Task: estimate the PET-OMAD-S (machine-learned potential) result for trigonal Al2SbP [P3m1, No. 156].
Answer: formation enthalpy -0.27 eV/atom